crystal, space group, functional, calculated minimum direct energy gap [eV]
SrCa3O4, Cmmm, DFT-HSE06, 5.09